- monoclinic YScSi2O7 in C2, gallium-on-silicon substitution (GaSi), 1 out of 6: PBEsol total magnetization of the cell 1 μB, highest spin moment of any atom 0.284 μB
- BiFe2AlO6 in R3, neutral Al vacancy, 40-atom cell: PBE total magnetization of the cell 2.999 μB, highest spin moment of any atom 3.754 μB